DFT results

| compound | symmetry | system | theory | remark | result |
|---|---|---|---|---|---|
| wurtzite Al0.67Sc0.33N with Y on 8.33% of the cation sites | - | (0001) film at -2% biaxial strain, one quasi-random Al28Sc16Y4N48 cell, uniform polarization reversal through the layered hexagonal structure | DFT-LDA | the same calculation in r2SCAN+rVV10 missed its lab check; real films switch at far lower fields | intrinsic coercive field from the path's steepest slope (forward) 56.1 MV/cm; intrinsic coercive field from the path's steepest slope (backward) 52.5 MV/cm |
| wurtzite GaN co-doped with Mg (33.3% of cation sites) and Ta (16.7% of cation sites) | - | 0 GPa, Ga24Mg16Ta8N48 quasirandom supercell, single configuration, one polar domain | GGA-PBEsol | not checked against measurements | piezoelectric constant e33 1.77 C/m²; piezoelectric constant e31 -0.43 C/m²; piezoelectric constant e15 -0.21 C/m²; piezoelectric constant e31,f of a clamped film -1.34 C/m² |
| Σ73 (661)[1-10] symmetric tilt grain boundary in fcc Cu | - | - | PBEsol + Landauer transport | the same calculation in r2SCAN missed its lab check; may include another fault beside the boundary | specific resistance 0.161 fΩ m²; mean electron reflection probability 15.8 %; Landauer conductance per area 0.9848 ×10¹⁵ S/m² |
| RuSi | Pm-3m, #221 | bound S–vacancy pair, with the vacancy on the Si site, | RPBE on rescaled r²SCAN geometries | not checked against measurements; the small cell strains the interstitial, raising its energy | log10 of the vacancies per host atom needed to trap half of the S (100 °C) -57.3; log10 of the vacancies per host atom needed to trap half of the S (400 °C) -31.8; log10 of the vacancies per host atom needed to trap half of the S (800 °C) -19.9 |
| clean Ge(111)-2x2, adatom model | - | reaction GeH4(g) → GeH3* + H* (dissociative adsorption; GeH3 goes to the Ge rest atom and H to the Ge adatom) at an adatom and the nearest rest atom (bare Ge and bare Ge), 1.66 nm² supercell | rev-vdW-DF2//r²SCAN+rVV10 | not checked against measurements | adsorption energy before reaction (negative if bound) -0.25 eV; reaction energy (from the separated reactants to the product) -0.71 eV |
| the reaction TaF5* + AlH3* → AlH3F* + TaF4* on Al-terminated Al3Ta(110) | - | - | r²SCAN+rVV10//rev-vdW-DF2 | the same calculation in rev-vdW-DF2 missed its lab check | activation barrier from the separately adsorbed reactants 0.48 eV |
| amorphous indium-gallium oxide (3:1 In:Ga) | - | In atom (bonded to 5 O at 2.05 to 2.24 Å) (the higher in coupling of 2 such), quenched structure 3, no defects | LAK on r²SCAN geometries | such values missed their lab check, which had only other elements; a learned potential made the glass | quadrupole coupling C_Q of ¹¹⁵In 307 MHz |
| gas-phase DEA reaction CHCl3 + e⁻ → CHCl2 + Cl⁻ | - | - | ωB97M-V//ωB97X-D3(BJ) | not checked against measurements | thermochemical threshold energy at 0 K -0.42 eV |
| amorphous indium gallium zinc oxide with an atomic ratio of In:Ga:Zn = 1:3:6 | - | O atom (bonded to 1 In and 2 Ga; to 1 In, 2 Ga and 1 Zn without the defect; 2.93 Å from the defect) at an O vacancy holding one H (charge -1; as H on metal; the missing O was bonded to 1 Ga and 3 Zn; nearest metals Zn at 1.4 Å, Zn at 1.4 Å, Zn at 1.6 Å, Zn at 3.4 Å and Zn at 3.4 Å) | r²SCAN | not checked against measurements; a learned potential made the glass; metals trap two of the electrons, and in HSE06 such forms are almost never as stable as charge +1; without the cell's charged background, about 0.2 eV higher per unit of positive charge; with the core hole its sign may differ | initial-state O 1s binding-energy shift (relative to its element's mean in the defect-free film) -0.29 eV; initial-state O 1s binding-energy shift (relative to the same atom without the defect) -0.22 eV |
| 4H-SiC | - | N dopant on a C site (N_C), polytype 4H, site C_h, q = +1, N_def = 1E20 cm^-3, carrier scattering excluded, direction-averaged | r²SCAN + T-matrix and Boltzmann transport | this method missed its lab check on dopants that give free carriers; the defect's scattering is probably a little low | lattice thermal conductivity at 200 K 883 W/(m K); lattice thermal conductivity at 400 K 262 W/(m K); lattice thermal conductivity at 600 K 152 W/(m K) |
| rutile SnO2 | P42/mnm | interstitial O, charge +1, spin 1/2, about C1 symmetry, nucleus: O with 3 Sn at 2.05 to 2.10 Å, 2.67 Å from the atom with the most spin | HSE | - | principal ¹⁷O hyperfine value (smallest in size) -1.41 MHz; principal ¹⁷O hyperfine value (middle in size) -1.51 MHz; principal ¹⁷O hyperfine value (largest in size) -7.89 MHz; core-polarization part of the isotropic ¹⁷O hyperfine coupling 1.52 MHz |
| pristine RuAl(110) | - | surface Al atom (bonded to 6 Ru and 3 Al, and to 2 O and Ru of the adsorbate; 0.1 Å below the adsorbate-free surface's top heavy atom; one of 2 alike) beside intact adsorbed RuO4, θ = 1.00 nm⁻² | PBEsol ΔSCF on r²SCAN+rVV10 geometries | its lab check passed, but had no case like this; partly dissociated, with a bond stretched by over 18%; its calibration, in a metal, may not carry over; at best metastable, as a reacted form is lower | core-level Al 2p3/2 binding energy (from the Fermi level, calibrated to one measured line) 72.60 eV |
| combined attack by HF(aq) and H3O⁺(aq) on the SiON model cluster Si(NHSiH3)2(OH)-OSiH3 with rupture of the Si–O bond | - | associative route in 1 M pre-associated etchant with 3 extra explicit solvent waters | LC-ωPBE-D3(BJ)/SMD//B3LYP-D4 | this method missed its lab check | Gibbs energy of the third intermediate relative to the separated reactants (adduct, 25 °C) -36.8 kJ/mol; Gibbs energy of the fourth intermediate relative to the separated reactants (adduct, 25 °C) -7.3 kJ/mol; Gibbs energy of the fifth transition state relative to the separated reactants (Si-O breaks, 25 °C) 10.8 kJ/mol; Gibbs energy of the product complex relative to the separated reactants (25 °C) -13.4 kJ/mol |
| polar orthorhombic Pca2₁ HfO2 with an O vacancy at the 180° domain wall on (010) | - | wall without tetragonal-mode reversal or polar-layer shift, one q = +2 defect per 106 Å² of wall, located at (0.25, 0.75, 0.25) in the non-polar parent cell, 3-fold O site | r²SCAN+rVV10 | not checked against measurements; uncorrected for its images' field, which can attract the wall | size of its energy difference between the two domains 0.013 eV |
| reactant complex of the gas-phase abstraction Ir(acac)(cod) + OH → Ir(CH3C(O)CHC(CH2)O)(cod) + H2O | - | doublet; acac: acetylacetonate, cod: 1,5-cyclooctadiene | ωB97X-D3(BJ) | - | C-H distance (bond that the reaction breaks) 1.10 Å; C-H Mayer bond order (bond that the reaction breaks) 0.95; O-H distance (bond that the reaction forms) 4.77 Å; O-H Mayer bond order (bond that the reaction forms) 0.00 |
| Si(100)-(2×1), with one F on each dimer atom | - | etch step (*Si)2(*SiF)SiF + HCl(g) → (*Si)2SiClF + *SiHF (HCl breaking the Si-Si dimer bond), 1.18 nm² cell | r²SCAN+rVV10 | not checked against measurements | adsorption energy before reaction (negative if bound) -0.23 eV; reaction energy (from the separated reactants to the product) -1.24 eV |